compound  symmetry  case  theory  remark  result
a 4-atom Zn cluster on TiN(111), with a full layer of NH in the places of the next N  -  lowest form found, unreacted with the surface  RPBE  the same calculation in r2SCAN+rVV10 missed its lab check; includes a change of depth between the clusters; a cluster changed between flat and heaped in this method; an idealized termination  binding energy of one atom to the rest of the adsorbed cluster, relative to an isolated adatom (positive if bound) 0.36 eV
wurtzite Al0.67Sc0.33N(0001) thin-film capacitor with its top and bottom Mo(110) electrodes shorted together  -  8 cation planes thick, ordered alloy with zigzag chains of the rarer cation, bcc Mo strained to fit the film, abrupt single-domain model, with Hf in place of all the outermost cations at its top interface, at the bottom electrode  PBEsol on r2SCAN+rVV10 geometries  the same calculation in r2SCAN+rVV10 missed its lab check; includes any change in the interface's bonding  Φn(P away from electrode) − Φn(P toward electrode) -0.51 eV
a single Na adatom on Rh(111)  -  -  transition-state theory on PBEsol  the same calculation in r2SCAN+rVV10 missed its lab check on barriers; only a scale, as the barrier is under 3 kT  rate constant k_hop(25 °C) per path, easiest direction 6.2e+11 s⁻¹; rate constant k_hop(100 °C) per path, easiest direction 6.9e+11 s⁻¹; rate constant k_hop(250 °C) per path, easiest direction 7.9e+11 s⁻¹; rate constant k_hop(400 °C) per path, easiest direction 8.5e+11 s⁻¹
wurtzite aluminum nitride  -  (Si_Al–Ti_Al) defect complex, in its lowest form at each charge  r²SCAN  not checked against measurements  charge-state transition level (0/−) referenced to the VBM 4.84 eV; d(ET − EV)/dp, 0/-1 level 13 meV/GPa; linear pressure coefficient of E_CBM − ε(0/-1) 29 meV/GPa
amorphous indium zinc oxide with an atomic In:Zn ratio of 1:2  -  O atom (bonded to 1 In and 3 Zn at 2.01 to 2.21 Å), defect-free, quenched sample 7  r²SCAN  such values missed their lab check; a learned potential made the glass  nuclear quadrupole coupling constant C_Q of ¹⁷O 3.24 MHz; quadrupolar asymmetry 0.55
shorted thin-film capacitor of wurtzite-structured Al0.67Sc0.33N(0001) with Ti-terminated TiN(111) as top and bottom electrodes  -  8 cation planes thick, ordered alloy with zigzag chains of the rarer cation, rock-salt TiN strained to fit the film, single domain, with Y in place of all the outermost cations at its top interface, polarized toward the top interface  r2SCAN+rVV10  not checked against measurements; the electrode is strained by up to 5.6%; an interface reacted  change in electron barrier height at the top interface relative to the stoichiometric interface -0.73 eV
regular Si–O bond in the interfacial region of HfSiO4 on Si(001)  -  0.1 Å into the Si from interface 1, the upper (001) face of Si against HfSiO4, total charge 0, reaction: Si-O + HF → Si-F + H-O  HISS  one path at one site in one model; an end point may not be fully relaxed; more than one step, with one saddle converged; not checked against measurements  Ea,fwd 1.73 eV; reverse energy barrier 0.14 eV
monoclinic hafnia  P2_1/c  (Ba_Hf–W_Hf) defect complex, charge 0, atom: W with 7 O at 1.84 to 2.32 Å, part of the defect  r2SCAN ΔSCF  such values missed their lab check, which had only other elements  W 4f XPS chemical shift vs. W on the Hf site (q = +2) -0.71 eV; initial-state term of ΔEB(W 4f) (reference: W on the Hf site, defect charge +2) -0.78 eV; core-hole screening contribution to the W 4f binding-energy shift with respect to substitutional W_Hf with charge +2 0.07 eV
amorphous Al2O3 (7.2 F nm⁻²)  -  ligand transfer F* + GeCl4 → Cl* + GeFCl3, which hands Cl to a top Al atom (originally bonded to 2 O and 2 F), 1.11 nm² cell  transition-state theory on RPBE//r2SCAN+rVV10  r2SCAN+rVV10 missed its lab check on barriers; a lower path may exist; one patch of a glass that a learned potential made; the surface is metastable, as it has a lower form  log10 of the pseudo-first-order rate constant in s⁻¹ per free site, from the gas at 1 Torr and 150 °C -12.7; log10 of the pseudo-first-order rate constant in s⁻¹ per free site, from the gas at 1 Torr and 250 °C -10.1; log10 of the pseudo-first-order rate constant in s⁻¹ per free site, from the gas at 1 Torr and 350 °C -8.4
amorphous oxide with a metal composition of In:Ga:Zn = 3:2:1  -  O atom (neighbours Zn at 2.09 Å (which has 4 O), In at 2.10 Å (7 O), In at 2.13 Å (5 O), In at 2.14 Å (6 O); 3.76 Å from the defect) at interstitial H (charge -1; as H on metal; nearest metals Zn at 1.7 Å, Zn at 1.8 Å, Ga at 3.1 Å, Zn at 3.1 Å and Ga at 3.2 Å)  r2SCAN ΔSCF  not checked against measurements; a learned potential made the glass; usually not the lowest form at this charge; without the cell's charged background, about 0.2 eV higher per unit of positive charge  EB(O 1s) − ⟨EB(O 1s, defect-free film)⟩ -0.78 eV
β-Ga2O3  C2/m  Ca on Ga's site next to Cl on O's site, charge +1, spin 1/2, on the O site with 3 Ga at a mean 1.91 Å and the Ga site with 6 O at a mean 2.00 Å, about C1 symmetry, nucleus: Cl with 2 Ga at 2.24 to 2.41 Å and 1 Ca at 2.55 Å, part of the defect, 3.39 Å from the atom with the most spin  DD-PBE0 on HSE06 geometries  the isotropic part lacks core polarization  a_iso(³⁵Cl) -0.35 MHz; b(³⁵Cl) (with A∥ = a + 2b) 0.21 MHz
H_i defect in amorphous In-Al oxide, cation ratio In:Al = 2:1  -  mean over sites  HSE  a learned potential made the glass; not checked against measurements; the RPA puts such levels lower in energy; some of its traps are shallow in r2SCAN, and may ionise in a larger cell  charge-state transition level (+/−) under the CBM -0.53 eV; depth of the ε(+1/-1) transition level below the CBM, after any downhill hop at each charge -0.53 eV